Computed values

Q: What does r²SCAN give for the (11-20) surface of Pd2Ni2AgIn5 [P3m1] (4.4 Å film)?
A: The surface energy per unit area is 0.97 J/m2.

Task: estimate the PET-OMat-S (machine-learned potential) result for the Al(Ti) defect in A15 Ti3Ir (sublattice concentration 1/24).
Answer: substitution energy -0.26 eV

Q: What does r²SCAN give for the V(Ru)⁰ defect (site 3 of 7) in Ti3Ta2Nb2Ru7 [Pm, #6] (28-atom supercell)?
A: The average displacement of first-nearest-neighbor atoms away from the defect site is -0.026 Å and the largest displacement of a host atom is 0.123 Å.

Task: estimate the OFR2 result for nickel carbide [R-3c, #167].
Answer: density of electronic states g(E) within roughly 0.4 eV on either side of the Fermi level 0.620 states/eV per atom

Q: What does vdW-DF-cx give for the (110) surface of TiPdNiGa [F-43m] (8.5 Å film)?
A: The density of electronic states g(E) within roughly 0.2 eV on either side of the Fermi level is 0.788 states/eV per atom.

Q: What does r²SCAN give for a (110)-oriented Y3PdZn2 surface [P4/mmm, #123] (t_film = 5.0 Å)?
A: The surface energy per unit area is 1.17 J/m2.

Q: What does PBEsol give for the Ti(Zr)⁰ defect (site 1 of 2) in ordered Zr1.5Ti1.5Au [Pmm2, #25] (32-atom supercell, referenced to the pure elements)?
A: The defect formation enthalpy ΔH_f is 0.06 eV.

Q: What does HSE03 give for MgMo4Ir5 [P4/mmm, #123]?
A: The density of electronic states g(E) within roughly 0.2 eV on either side of the Fermi level is 0.442 states/eV per atom.

Task: estimate the HSE06 result for the Cl(Se) defect in Pb8SSe3Te4 [R-3m, #166] (sublattice concentration 1/6) (remark: doubtful: it includes the strain energy of another functional's geometry).
Answer: substitution energy 0.11 eV

Task: estimate the r²SCAN result for the V(Ag)⁰ defect (site 1 of 2) in Y4AuAg3 [P4/mmm, #123] (32-atom supercell).
Answer: average displacement of first-nearest-neighbor atoms away from the defect site -0.039 Å and largest displacement of a host atom 0.160 Å

Task: estimate the r2SCAN+D3(BJ) result for Te3As4 [C2/m, #12].
Answer: density of electronic states g(E) within roughly 0.4 eV on either side of the Fermi level 0.149 states/eV per atom

Q: What does rMS-RPBEl give for a (100)-oriented Y2Pd2Au surface [P4/mbm, #127] (t_film = 14.8 Å)?
A: The work function is 3.18 eV.

Task: estimate the SOGGA result for Pd4In3Al [P4/mmm] (remark: doubtful: it includes the strain energy of another functional's geometry).
Answer: formation energy from the elements -0.63 eV per atom

Q: What does PBEsol give for the Si(Cu)⁰ defect (next to 2 Cu and 1 Si) in Ca3Cu4Si2 [C2/m, #12] (27-atom supercell)?
A: The density of electronic states g(E) within roughly 0.4 eV on either side of the Fermi level is 0.435 states/eV per atom.

Task: estimate the PET-MAD-S 1.6 (machine-learned potential) result for Mg4CdHg5Te10 [C2, #5].
Answer: volume per atom 34.7 Å3/atom

Q: What does PBEsol give for Cs2KIrF6 [Fm-3m, #225] (remark: without LO-TO splitting)?
A: The highest optical phonon frequency at Γ is 548 cm⁻¹.